Relaxed structures from a DFT study of Ar on Al's site at the 1/2⟨110⟩ 60° dislocation in Al (Fm-3m)

They can include metastable forms and reference structures, such as a clean host or a free molecule. Learned potentials proposed many of the starting structures, and made any amorphous part.

The host after the guest has left (Al630), relaxed in PBEsol with the first 423 atoms held:
630
Lattice="43.3893 0 -0.7098 1.2841 27.7781 0.7352 0 0 8.5178" pbc="T T T"
Al 20.826 1.059 -0.305
Al 42.283 10.453 -0.291
Al 39.009 12.646 -0.262
Al 22.583 3.271 -0.233
Al 24.313 5.518 -0.17
Al 40.767 8.048 -0.192
Al 37.442 10.248 -0.186
Al 37.671 3.33 -0.068
Al 29.294 5.449 -0.14
Al 34.268 5.519 -0.109
Al 39.254 5.678 -0.104
Al 26.018 7.792 -0.125
Al 30.944 7.769 -0.119
Al 21.109 7.94 -0.125
Al 35.867 7.873 -0.133
Al 27.684 10.086 -0.096
Al 32.569 10.109 -0.125
Al 22.811 10.21 -0.08
Al 41.154 1.187 -0.003
Al 42.734 3.523 -0.03
Al 24.48 12.485 -0.044
Al 2.209 8.272 0.344
Al 3.698 10.674 0.251
Al 0.896 5.864 0.652
Al 2.873 1.386 0.794
Al 4.491 3.717 0.83
Al 44.328 24.488 0.819
Al 8.019 1.49 0.991
Al 42.991 15.171 1.014
Al 18.273 1.177 1.109
Al 13.153 1.408 1.09
Al 9.747 3.768 1.118
Al 6.125 5.994 1.135
Al 41.42 12.756 1.096
Al 20.053 3.373 1.179
Al 14.944 3.61 1.175
Al 21.814 5.596 1.242
Al 43.195 8.152 1.166
Al 39.868 10.345 1.187
Al 26.805 5.466 1.262
Al 31.78 5.468 1.298
Al 36.758 5.592 1.316
Al 16.768 5.804 1.251
Al 41.759 5.77 1.322
Al 11.492 6.012 1.274
Al 28.48 7.762 1.299
Al 33.406 7.808 1.298
Al 23.559 7.853 1.292
Al 18.676 8.045 1.302
Al 38.322 7.954 1.264
Al 13.914 8.303 1.338
Al 25.244 10.131 1.331
Al 30.127 10.079 1.312
Al 35.008 10.167 1.269
Al 40.196 3.424 1.367
Al 9.278 8.399 1.398
Al 20.391 10.314 1.353
Al 15.6 10.571 1.396
Al 22.07 12.585 1.393
Al 17.28 12.84 1.433
Al 10.841 10.766 1.463
Al 12.485 13.056 1.479
Al 18.94 15.113 1.468
Al 14.131 15.335 1.505
Al 9.285 15.421 1.545
Al 20.624 17.385 1.509
Al 15.8 17.611 1.541
Al 2.543 26.828 1.519
Al 4.59 8.361 1.597
Al 6.091 10.733 1.584
Al 7.673 13.087 1.55
Al 4.438 15.35 1.617
Al 1.169 17.57 1.647
Al 6.042 17.709 1.586
Al 10.927 17.733 1.557
Al 2.744 19.945 1.594
Al 17.502 19.881 1.586
Al 12.593 20.028 1.586
Al 7.667 20.05 1.58
Al 19.306 22.127 1.638
Al 4.342 22.299 1.57
Al 14.298 22.302 1.631
Al 9.317 22.37 1.6
Al 5.97 24.639 1.578
Al 7.621 26.969 1.622
Al 2.851 12.971 1.67
Al 16.026 24.549 1.694
Al 10.992 24.67 1.651
Al 12.698 26.944 1.728
Al 1.298 10.569 1.763
Al 17.784 26.762 1.766
Al 1.9 3.621 2.147
Al 0.314 1.288 2.159
Al 3.465 5.945 2.217
Al 43.389 26.731 2.198
Al 5.437 1.463 2.298
Al 43.678 19.864 2.326
Al 7.12 3.751 2.441
Al 43.83 12.869 2.449
Al 20.826 1.059 2.534
Al 15.714 1.298 2.523
Al 10.59 1.477 2.476
Al 42.283 10.453 2.548
Al 22.583 3.271 2.606
Al 17.508 3.488 2.596
Al 12.357 3.721 2.583
Al 40.767 8.048 2.648
Al 39.009 12.646 2.577
Al 29.294 5.449 2.7
Al 24.312 5.518 2.669
Al 34.268 5.519 2.73
Al 19.304 5.694 2.663
Al 39.254 5.678 2.736
Al 14.176 5.92 2.684
Al 8.78 6.023 2.666
Al 26.018 7.792 2.714
Al 30.943 7.769 2.72
Al 21.109 7.94 2.714
Al 35.867 7.873 2.706
Al 16.274 8.166 2.736
Al 27.684 10.086 2.743
Al 32.569 10.109 2.714
Al 37.442 10.248 2.653
Al 41.154 1.187 2.837
Al 37.671 3.33 2.771
Al 42.734 3.523 2.809
Al 11.592 8.408 2.785
Al 22.811 10.21 2.76
Al 17.988 10.436 2.791
Al 13.221 10.698 2.846
Al 24.48 12.485 2.796
Al 19.672 12.708 2.832
Al 6.946 8.365 2.88
Al 8.466 10.761 2.934
Al 14.886 12.964 2.875
Al 10.078 13.096 2.929
Al 21.332 14.981 2.868
Al 16.541 15.235 2.907
Al 11.711 15.399 2.942
Al 18.22 17.507 2.947
Al 5.264 13.044 3.023
Al 6.861 15.402 2.995
Al 3.602 17.651 3.031
Al 8.484 17.739 2.988
Al 13.367 17.689 2.969
Al 19.935 19.776 2.998
Al 5.204 20.01 3.003
Al 15.051 19.967 3.008
Al 10.131 20.057 3.002
Al 1.852 22.226 2.984
Al 6.83 22.35 3.002
Al 11.806 22.353 3.037
Al 3.457 24.572 2.968
Al 8.481 24.676 3.034
Al 5.082 26.911 2.983
Al 3.698 10.674 3.091
Al 2.017 15.271 3.087
Al 16.796 22.224 3.058
Al 18.557 24.448 3.121
Al 13.506 24.626 3.097
Al 10.161 26.978 3.105
Al 2.209 8.272 3.184
Al 20.337 26.644 3.191
Al 15.237 26.868 3.173
Al 0.896 5.864 3.491
Al 2.873 1.386 3.633
Al 4.491 3.717 3.669
Al 44.328 24.488 3.658
Al 8.019 1.49 3.83
Al 18.273 1.177 3.948
Al 13.153 1.408 3.929
Al 41.42 12.756 3.935
Al 42.991 15.171 3.853
Al 20.053 3.373 4.018
Al 14.944 3.61 4.014
Al 9.747 3.768 3.958
Al 6.125 5.994 3.974
Al 43.195 8.152 4.005
Al 39.868 10.345 4.027
Al 26.805 5.466 4.102
Al 31.78 5.468 4.137
Al 21.814 5.596 4.082
Al 16.768 5.804 4.09
Al 11.492 6.012 4.114
Al 28.48 7.762 4.138
Al 33.406 7.808 4.137
Al 23.559 7.853 4.131
Al 18.676 8.045 4.142
Al 38.322 7.954 4.104
Al 35.008 10.167 4.108
Al 40.196 3.424 4.206
Al 36.758 5.592 4.155
Al 41.759 5.77 4.161
Al 13.914 8.303 4.177
Al 9.278 8.399 4.238
Al 25.244 10.131 4.17
Al 30.127 10.079 4.152
Al 20.391 10.314 4.192
Al 15.6 10.571 4.235
Al 22.07 12.585 4.233
Al 10.841 10.766 4.302
Al 17.28 12.84 4.272
Al 12.485 13.056 4.318
Al 18.94 15.113 4.308
Al 14.131 15.335 4.344
Al 20.624 17.385 4.349
Al 4.59 8.361 4.436
Al 6.091 10.733 4.423
Al 7.673 13.087 4.389
Al 9.285 15.421 4.384
Al 15.8 17.611 4.38
Al 6.042 17.709 4.425
Al 10.927 17.733 4.397
Al 2.744 19.945 4.433
Al 17.502 19.881 4.426
Al 12.593 20.028 4.425
Al 7.667 20.05 4.419
Al 4.342 22.299 4.409
Al 9.317 22.37 4.44
Al 5.97 24.639 4.417
Al 2.543 26.828 4.358
Al 2.851 12.971 4.509
Al 4.438 15.35 4.456
Al 1.169 17.57 4.487
Al 19.306 22.127 4.477
Al 14.298 22.302 4.47
Al 16.026 24.549 4.533
Al 10.992 24.67 4.49
Al 7.621 26.969 4.461
Al 1.298 10.569 4.602
Al 17.784 26.762 4.605
Al 12.698 26.944 4.567
Al 0.314 1.288 4.998
Al 1.9 3.621 4.986
Al 43.389 26.731 5.037
Al 5.437 1.463 5.137
Al 3.465 5.945 5.056
Al 43.678 19.864 5.165
Al 10.59 1.477 5.316
Al 7.12 3.751 5.281
Al 43.83 12.869 5.289
Al 20.826 1.059 5.374
Al 15.714 1.298 5.362
Al 22.583 3.271 5.445
Al 17.508 3.488 5.436
Al 12.357 3.721 5.422
Al 42.283 10.453 5.387
Al 39.009 12.646 5.417
Al 29.294 5.449 5.539
Al 24.312 5.518 5.508
Al 19.304 5.694 5.502
Al 14.176 5.92 5.523
Al 8.78 6.023 5.506
Al 35.867 7.873 5.545
Al 40.767 8.048 5.487
Al 37.442 10.248 5.493
Al 37.671 3.33 5.61
Al 42.734 3.523 5.648
Al 34.268 5.519 5.57
Al 39.254 5.678 5.575
Al 26.018 7.792 5.553
Al 30.944 7.769 5.56
Al 21.109 7.94 5.553
Al 16.274 8.166 5.576
Al 11.592 8.408 5.624
Al 27.684 10.086 5.582
Al 32.569 10.109 5.554
Al 22.811 10.21 5.599
Al 17.988 10.436 5.63
Al 24.48 12.485 5.635
Al 41.154 1.187 5.676
Al 6.946 8.365 5.72
Al 13.221 10.698 5.685
Al 19.672 12.708 5.671
Al 14.886 12.964 5.714
Al 21.332 14.981 5.707
Al 16.541 15.235 5.746
Al 8.466 10.761 5.773
Al 10.078 13.096 5.768
Al 6.861 15.402 5.835
Al 11.711 15.399 5.781
Al 18.22 17.507 5.787
Al 8.484 17.739 5.827
Al 13.367 17.689 5.809
Al 19.935 19.776 5.837
Al 5.204 20.01 5.842
Al 15.051 19.967 5.847
Al 10.131 20.057 5.841
Al 1.852 22.226 5.823
Al 6.83 22.35 5.841
Al 3.457 24.572 5.807
Al 5.082 26.911 5.823
Al 3.698 10.674 5.93
Al 5.264 13.044 5.863
Al 2.017 15.271 5.926
Al 3.602 17.651 5.871
Al 16.796 22.224 5.897
Al 11.806 22.353 5.877
Al 13.506 24.626 5.936
Al 8.481 24.676 5.873
Al 10.161 26.978 5.945
Al 2.209 8.272 6.023
Al 18.557 24.448 5.96
Al 20.337 26.644 6.031
Al 15.237 26.868 6.012
Al 0.896 5.864 6.33
Al 2.873 1.386 6.472
Al 4.491 3.717 6.508
Al 44.328 24.488 6.497
Al 8.019 1.49 6.669
Al 42.991 15.171 6.692
Al 18.273 1.177 6.787
Al 13.153 1.408 6.769
Al 9.747 3.768 6.797
Al 6.125 5.994 6.814
Al 43.195 8.152 6.845
Al 41.42 12.756 6.775
Al 20.053 3.373 6.858
Al 14.944 3.61 6.853
Al 26.805 5.466 6.941
Al 21.814 5.596 6.921
Al 16.768 5.804 6.929
Al 38.322 7.954 6.943
Al 35.008 10.167 6.948
Al 39.868 10.345 6.866
Al 40.196 3.424 7.046
Al 31.78 5.468 6.976
Al 36.758 5.592 6.995
Al 41.759 5.77 7
Al 11.493 6.012 6.953
Al 28.48 7.762 6.977
Al 33.406 7.808 6.976
Al 23.559 7.853 6.971
Al 18.676 8.045 6.981
Al 13.914 8.303 7.016
Al 25.244 10.131 7.01
Al 30.127 10.079 6.991
Al 20.391 10.314 7.032
Al 9.278 8.399 7.077
Al 15.6 10.571 7.074
Al 10.841 10.766 7.142
Al 22.07 12.585 7.072
Al 17.28 12.84 7.112
Al 18.94 15.113 7.147
Al 7.673 13.087 7.228
Al 12.485 13.056 7.157
Al 14.131 15.335 7.183
Al 9.285 15.421 7.223
Al 20.624 17.385 7.188
Al 15.8 17.611 7.219
Al 10.927 17.733 7.236
Al 4.342 22.299 7.248
Al 2.543 26.828 7.197
Al 4.59 8.361 7.275
Al 6.091 10.733 7.262
Al 2.851 12.971 7.348
Al 4.438 15.35 7.295
Al 1.169 17.57 7.326
Al 6.042 17.709 7.265
Al 2.744 19.945 7.273
Al 17.502 19.881 7.265
Al 12.593 20.028 7.264
Al 7.667 20.05 7.258
Al 19.306 22.127 7.316
Al 14.298 22.302 7.31
Al 9.317 22.37 7.279
Al 5.97 24.639 7.256
Al 10.992 24.67 7.33
Al 7.621 26.969 7.301
Al 1.298 10.569 7.442
Al 16.026 24.549 7.372
Al 17.784 26.762 7.445
Al 12.698 26.944 7.406
Al 0.314 1.288 7.838
Al 1.9 3.621 7.826
Al 3.465 5.945 7.895
Al 43.389 26.731 7.876
Al 5.437 1.463 7.977
Al 43.678 19.864 8.005
Al 7.12 3.751 8.12
Al 43.83 12.869 8.128
Al 15.714 1.298 8.202
Al 10.59 1.477 8.155
Al 17.508 3.488 8.275
Al 12.357 3.721 8.262
Al 19.304 5.694 8.341
Al 8.78 6.023 8.345
Al 14.176 5.92 8.362
Al 16.274 8.166 8.415
Al 11.592 8.408 8.464
Al 17.988 10.436 8.47
Al 13.221 10.698 8.524
Al 19.672 12.708 8.511
Al 21.332 14.981 8.546
Al 6.946 8.365 8.559
Al 8.466 10.761 8.613
Al 14.886 12.964 8.553
Al 10.078 13.096 8.607
Al 16.541 15.235 8.586
Al 11.711 15.399 8.621
Al 18.22 17.507 8.626
Al 13.367 17.689 8.648
Al 3.457 24.572 8.647
Al 5.264 13.044 8.702
Al 6.861 15.402 8.674
Al 3.602 17.651 8.71
Al 8.484 17.739 8.667
Al 19.935 19.776 8.677
Al 5.204 20.01 8.681
Al 15.051 19.967 8.687
Al 10.131 20.057 8.68
Al 1.852 22.226 8.663
Al 16.796 22.224 8.737
Al 6.83 22.35 8.681
Al 11.806 22.353 8.716
Al 8.481 24.676 8.713
Al 5.082 26.911 8.662
Al 2.017 15.271 8.766
Al 18.557 24.448 8.8
Al 13.506 24.626 8.776
Al 10.161 26.978 8.784
Al 20.337 26.644 8.87
Al 15.237 26.868 8.852
Al 25.912 0.876 -0.268
Al 30.99 0.85 -0.162
Al 27.618 3.15 -0.191
Al 34.174 12.468 -0.155
Al 36.067 0.99 -0.058
Al 32.64 3.179 -0.117
Al 29.326 12.397 -0.083
Al 30.939 14.732 -0.087
Al 26.127 14.764 -0.017
Al 29.335 19.42 0.063
Al 27.118 21.808 0.187
Al 32.484 21.824 0.321
Al 28.863 24.052 0.342
Al 23.667 24.21 0.287
Al 25.458 26.412 0.371
Al 30.591 26.329 0.469
Al 34.119 24.1 0.63
Al 35.737 26.431 0.667
Al 37.714 21.954 0.809
Al 39.266 24.295 0.781
Al 40.845 26.63 0.754
Al 41.234 19.77 0.943
Al 42.746 22.14 0.855
Al 39.718 17.365 1.043
Al 23.373 0.952 1.127
Al 38.171 14.949 1.142
Al 36.403 19.546 1.118
Al 28.449 0.842 1.194
Al 25.104 3.194 1.203
Al 36.594 12.546 1.214
Al 34.914 17.144 1.211
Al 33.528 0.906 1.316
Al 30.129 3.143 1.265
Al 35.153 3.245 1.332
Al 31.751 12.417 1.305
Al 33.348 14.775 1.278
Al 38.61 1.086 1.392
Al 26.901 12.42 1.359
Al 28.534 14.723 1.373
Al 23.725 14.856 1.426
Al 30.146 17.058 1.367
Al 31.666 19.454 1.421
Al 25.391 17.122 1.455
Al 27.021 19.412 1.516
Al 22.338 19.655 1.565
Al 29.829 21.796 1.634
Al 24.433 21.901 1.617
Al 26.254 24.099 1.718
Al 21.102 24.333 1.704
Al 28.021 26.343 1.824
Al 22.896 26.523 1.778
Al 31.49 24.068 1.857
Al 33.173 26.355 2.001
Al 35.145 21.873 2.08
Al 38.296 26.529 2.141
Al 36.71 24.197 2.153
Al 41.803 24.394 2.223
Al 40.241 22.048 2.269
Al 42.133 17.473 2.404
Al 38.806 19.665 2.426
Al 40.58 15.061 2.495
Al 37.314 17.248 2.538
Al 25.912 0.876 2.572
Al 27.618 3.15 2.649
Al 35.761 14.847 2.632
Al 30.989 0.85 2.677
Al 32.64 3.179 2.722
Al 34.174 12.468 2.684
Al 32.521 17.086 2.717
Al 34.022 19.457 2.706
Al 36.067 0.99 2.781
Al 29.326 12.397 2.756
Al 30.939 14.732 2.752
Al 26.127 14.764 2.822
Al 27.771 17.053 2.838
Al 23.012 17.25 2.905
Al 29.335 19.42 2.903
Al 24.698 19.518 2.963
Al 27.118 21.808 3.027
Al 21.843 22.017 3.05
Al 23.667 24.211 3.126
Al 32.484 21.825 3.161
Al 28.863 24.052 3.181
Al 25.458 26.412 3.211
Al 30.591 26.329 3.308
Al 34.119 24.101 3.469
Al 35.737 26.431 3.506
Al 37.714 21.954 3.648
Al 39.266 24.295 3.62
Al 40.845 26.63 3.593
Al 42.746 22.14 3.694
Al 41.234 19.77 3.783
Al 39.718 17.365 3.883
Al 28.449 0.842 4.033
Al 23.373 0.952 3.966
Al 25.104 3.194 4.042
Al 38.171 14.949 3.981
Al 36.403 19.546 3.958
Al 30.13 3.143 4.105
Al 31.751 12.417 4.145
Al 36.594 12.546 4.053
Al 33.348 14.775 4.117
Al 34.914 17.144 4.05
Al 33.528 0.906 4.156
Al 38.61 1.086 4.231
Al 35.153 3.246 4.171
Al 26.901 12.42 4.198
Al 28.534 14.723 4.212
Al 30.146 17.058 4.207
Al 23.725 14.856 4.266
Al 25.391 17.122 4.294
Al 31.667 19.454 4.261
Al 27.021 19.412 4.355
Al 22.338 19.655 4.404
Al 29.83 21.797 4.473
Al 24.434 21.901 4.457
Al 21.102 24.333 4.544
Al 26.254 24.1 4.557
Al 22.895 26.523 4.617
Al 31.49 24.068 4.696
Al 28.02 26.343 4.663
Al 33.173 26.355 4.841
Al 35.145 21.873 4.92
Al 36.71 24.197 4.992
Al 38.296 26.53 4.98
Al 40.241 22.048 5.108
Al 41.803 24.394 5.062
Al 42.133 17.473 5.243
Al 40.581 15.061 5.335
Al 38.806 19.665 5.265
Al 25.912 0.876 5.411
Al 37.314 17.248 5.378
Al 30.99 0.85 5.516
Al 27.618 3.15 5.488
Al 34.174 12.468 5.523
Al 35.761 14.847 5.471
Al 34.022 19.457 5.545
Al 36.067 0.99 5.62
Al 32.64 3.179 5.561
Al 29.326 12.398 5.595
Al 30.939 14.732 5.591
Al 32.521 17.086 5.557
Al 26.127 14.764 5.661
Al 27.771 17.053 5.677
Al 23.012 17.25 5.744
Al 29.335 19.42 5.742
Al 24.698 19.518 5.803
Al 27.118 21.808 5.866
Al 21.843 22.017 5.889
Al 32.485 21.825 6
Al 28.863 24.052 6.021
Al 23.667 24.21 5.966
Al 25.458 26.412 6.05
Al 30.591 26.329 6.147
Al 34.119 24.101 6.308
Al 35.737 26.431 6.345
Al 40.845 26.63 6.432
Al 37.714 21.953 6.488
Al 42.746 22.14 6.533
Al 39.265 24.295 6.46
Al 41.234 19.77 6.622
Al 39.718 17.365 6.722
Al 23.373 0.952 6.806
Al 38.171 14.949 6.821
Al 36.403 19.545 6.797
Al 28.449 0.842 6.872
Al 30.13 3.143 6.944
Al 25.104 3.194 6.881
Al 36.594 12.546 6.893
Al 34.914 17.144 6.889
Al 33.528 0.906 6.995
Al 35.153 3.245 7.01
Al 26.901 12.42 7.037
Al 31.751 12.417 6.984
Al 33.348 14.775 6.957
Al 30.146 17.059 7.046
Al 38.61 1.086 7.071
Al 28.534 14.723 7.051
Al 23.725 14.856 7.105
Al 25.391 17.122 7.134
Al 31.667 19.454 7.1
Al 27.021 19.412 7.195
Al 22.338 19.655 7.243
Al 29.83 21.797 7.312
Al 24.434 21.901 7.296
Al 26.254 24.1 7.397
Al 21.102 24.333 7.383
Al 31.49 24.068 7.535
Al 28.021 26.343 7.502
Al 22.896 26.523 7.456
Al 33.173 26.355 7.68
Al 35.145 21.873 7.759
Al 36.71 24.197 7.832
Al 38.296 26.529 7.82
Al 40.241 22.048 7.947
Al 41.803 24.394 7.902
Al 42.133 17.473 8.082
Al 38.806 19.665 8.104
Al 40.581 15.061 8.174
Al 37.314 17.248 8.217
Al 35.761 14.847 8.31
Al 32.521 17.086 8.396
Al 34.022 19.457 8.384
Al 27.771 17.053 8.516
Al 23.012 17.25 8.583
Al 24.698 19.518 8.642
Al 21.843 22.017 8.729

The defect in the perfect supercell (Al242Ar), relaxed in PBEsol with the first 39 atoms held:
243
Lattice="22.1298 0 1.4196 12.2943 20.8642 1.4196 0 0 8.5178" pbc="T T T"
Al 7.377 6.955 1.42
Al 9.016 9.273 1.42
Al 8.196 4.637 2.839
Al 9.836 6.955 2.839
Al 6.557 9.273 2.839
Al 11.475 9.273 2.839
Al 18.032 11.591 2.839
Al 22.949 11.591 2.839
Al 19.671 13.91 2.839
Al 21.31 16.228 2.839
Al 7.377 6.955 4.259
Al 9.016 9.273 4.259
Al 20.491 11.591 4.259
Al 25.408 11.591 4.259
Al 22.13 13.91 4.259
Al 8.196 4.637 5.679
Al 9.836 6.955 5.679
Al 6.557 9.273 5.679
Al 11.475 9.273 5.679
Al 18.032 11.591 5.679
Al 22.949 11.591 5.679
Al 19.671 13.91 5.679
Al 21.31 16.228 5.679
Al 7.377 6.955 7.098
Al 9.016 9.273 7.098
Al 20.491 11.591 7.098
Al 25.408 11.591 7.098
Al 22.13 13.91 7.098
Al 8.196 4.637 8.518
Al 9.836 6.955 8.518
Al 6.557 9.273 8.518
Al 11.475 9.273 8.518
Al 18.032 11.591 8.518
Al 22.949 11.591 8.518
Al 19.671 13.91 8.518
Al 21.31 16.228 8.518
Al 20.491 11.591 9.937
Al 25.408 11.591 9.937
Al 22.13 13.91 9.937
Al 0.11 0.007 0.053
Al 2.496 0.004 1.427
Al 7.384 0 1.418
Al 12.275 0 1.42
Al 4.107 2.328 1.427
Al 9.017 2.323 1.42
Al 13.922 2.324 1.413
Al 5.739 4.644 1.42
Al 10.652 4.643 1.417
Al 15.561 4.646 1.418
Al 12.287 6.957 1.42
Al 17.204 6.971 1.418
Al 13.935 9.273 1.42
Al 10.654 11.587 1.422
Al 15.573 11.593 1.42
Al 12.304 13.895 1.421
Al 13.944 16.222 1.419
Al 18.825 2.421 1.471
Al 4.947 0.002 2.84
Al 9.826 -0.001 2.839
Al 1.638 2.329 2.839
Al 6.568 2.325 2.84
Al 11.461 2.324 2.836
Al 21.302 2.308 2.823
Al 3.284 4.647 2.839
Al 13.105 4.648 2.838
Al 22.955 4.639 2.843
Al 18.022 4.669 2.85
Al 4.918 6.961 2.84
Al 14.745 6.963 2.839
Al 19.676 6.965 2.846
Al 24.596 6.962 2.842
Al 16.391 9.28 2.841
Al 21.315 9.273 2.838
Al 26.23 9.276 2.839
Al 8.195 11.59 2.839
Al 13.115 11.583 2.841
Al 27.861 11.586 2.84
Al 9.829 13.9 2.846
Al 14.762 13.902 2.84
Al 24.584 13.903 2.841
Al 29.493 13.897 2.84
Al 16.403 16.219 2.839
Al 26.219 16.213 2.843
Al 31.129 16.183 2.845
Al 18.042 18.539 2.835
Al 22.943 18.544 2.841
Al 27.823 18.519 2.843
Al 19.671 0 2.922
Al 16.356 2.345 2.852
Al 11.485 16.195 2.85
Al 32.812 18.444 2.887
Al 13.153 18.521 2.852
Al 29.395 20.856 2.89
Al 30.335 18.561 4.238
Al 2.497 0.005 4.252
Al 7.386 0.002 4.26
Al 12.265 -0.001 4.258
Al 17.175 0.007 4.259
Al 4.111 2.329 4.253
Al 9.017 2.322 4.259
Al 13.908 2.326 4.261
Al 18.832 2.352 4.259
Al 5.741 4.642 4.258
Al 10.65 4.641 4.261
Al 20.501 4.633 4.261
Al 15.559 4.656 4.257
Al 12.294 6.961 4.258
Al 17.201 6.982 4.259
Al 22.138 6.964 4.257
Al 13.929 9.277 4.259
Al 18.856 9.283 4.259
Al 23.775 9.279 4.258
Al 10.652 11.582 4.259
Al 15.578 11.588 4.259
Al 12.306 13.883 4.26
Al 17.213 13.903 4.26
Al 27.04 13.904 4.26
Al 13.947 16.209 4.261
Al 18.857 16.224 4.257
Al 23.766 16.224 4.26
Al 28.679 16.227 4.261
Al 15.598 18.539 4.258
Al 20.489 18.543 4.259
Al 25.395 18.536 4.265
Al 12.332 20.858 4.259
Al 27.01 20.86 4.267
Al 0.111 0.009 5.629
Al 19.672 0.001 5.597
Al 4.937 0.001 5.679
Al 9.828 0.001 5.68
Al 1.684 2.346 5.675
Al 6.564 2.321 5.677
Al 11.464 2.326 5.684
Al 16.354 2.344 5.667
Al 21.302 2.305 5.7
Al 13.104 4.646 5.68
Al 22.958 4.639 5.677
Al 3.287 4.653 5.675
Al 18.022 4.67 5.668
Al 4.922 6.964 5.678
Al 14.745 6.962 5.679
Al 19.678 6.965 5.672
Al 24.598 6.962 5.678
Al 16.392 9.281 5.677
Al 21.313 9.274 5.679
Al 26.231 9.275 5.678
Al 8.192 11.591 5.68
Al 13.116 11.585 5.677
Al 27.863 11.587 5.68
Al 9.832 13.9 5.672
Al 14.762 13.902 5.679
Al 24.589 13.904 5.678
Al 29.499 13.902 5.681
Al 11.485 16.196 5.669
Al 16.401 16.216 5.681
Al 26.223 16.219 5.679
Al 31.136 16.232 5.677
Al 13.151 18.52 5.667
Al 18.045 18.541 5.682
Al 22.939 18.541 5.678
Al 27.868 18.536 5.679
Al 32.805 18.513 5.679
Al 2.511 0.004 7.1
Al 7.38 0 7.1
Al 12.277 0 7.097
Al 4.124 2.327 7.1
Al 9.015 2.323 7.098
Al 13.922 2.324 7.103
Al 18.825 2.422 7.051
Al 5.742 4.647 7.1
Al 10.654 4.644 7.1
Al 15.563 4.643 7.1
Al 20.508 4.682 7.093
Al 12.287 6.958 7.098
Al 17.203 6.97 7.097
Al 22.144 6.968 7.098
Al 13.934 9.272 7.098
Al 18.853 9.278 7.096
Al 23.778 9.28 7.098
Al 10.655 11.588 7.097
Al 15.572 11.592 7.098
Al 12.303 13.894 7.1
Al 17.22 13.907 7.098
Al 27.042 13.904 7.096
Al 13.946 16.219 7.1
Al 18.854 16.222 7.101
Al 23.767 16.221 7.098
Al 28.682 16.226 7.095
Al 15.585 18.54 7.105
Al 20.489 18.542 7.098
Al 25.399 18.538 7.092
Al 30.334 18.557 7.115
Al 27.011 20.861 7.091
Al 4.935 0.001 8.519
Al 9.832 0.001 8.517
Ar 19.671 0.002 8.519
Al 1.685 2.345 8.524
Al 6.562 2.321 8.521
Al 11.467 2.325 8.517
Al 16.409 2.299 8.517
Al 21.39 2.424 8.518
Al 13.108 4.639 8.518
Al 3.289 4.654 8.525
Al 18.019 4.687 8.518
Al 22.976 4.666 8.521
Al 4.923 6.964 8.521
Al 14.743 6.962 8.516
Al 19.677 6.981 8.517
Al 24.604 6.974 8.522
Al 16.392 9.277 8.518
Al 21.317 9.275 8.518
Al 26.231 9.281 8.521
Al 8.191 11.589 8.518
Al 13.115 11.588 8.518
Al 27.859 11.588 8.516
Al 9.831 13.884 8.519
Al 14.763 13.903 8.52
Al 24.584 13.902 8.515
Al 29.494 13.897 8.513
Al 11.488 16.178 8.518
Al 16.398 16.226 8.518
Al 26.218 16.211 8.511
Al 31.129 16.182 8.512
Al 32.811 18.445 8.468
Al 18.039 18.54 8.519
Al 22.945 18.544 8.515
Al 27.822 18.52 8.512
Al 13.098 18.565 8.519
Al 29.397 20.857 8.466
Al 20.508 4.683 9.944
Al 22.144 6.968 9.943
Al 18.852 9.276 9.939
Al 23.78 9.278 9.94
Al 17.22 13.907 9.938
Al 27.034 13.893 9.934
Al 18.853 16.221 9.936
Al 23.764 16.219 9.936
Al 28.661 16.2 9.935
Al 30.247 18.441 9.937
Al 15.584 18.541 9.934
Al 20.491 18.542 9.938
Al 25.383 18.538 9.936
Al 26.995 20.861 9.936
